DFT results

r2SCAN on HSE06 geometries predicts that Ga on Zr's site next to Hf on Zr's site in monoclinic ZrO2 (P21/c) (charge 0, spin 1/2, about C1 symmetry, nucleus: Zr with 7 O at 2.03 to 2.28 Å, 2.28 Å from the atom with the most spin) (remark: a lower, rearranged state exists; the isotropic part lacks core polarization; in a test radical the isotropic part was over 25% off the all-electron value) has an axial ⁹¹Zr hyperfine coupling b (A∥ = a + 2b) of 0.61 MHz.
HSE06 gives gallium on the hafnium site neighboring lanthanum on the hafnium site in HfZrO4 (Pc) (polar orthorhombic phase, Hf and Zr in alternate (001) planes, charge -1, spin 1/2, about C1 symmetry, nucleus: Zr with 7 O at 2.05 to 2.32 Å, 2.15 Å from the atom with the most spin) (remark: this charge is never the stable one; the isotropic part lacks core polarization) an axial ⁹¹Zr hyperfine coupling b (A∥ = a + 2b) of -3.82 MHz.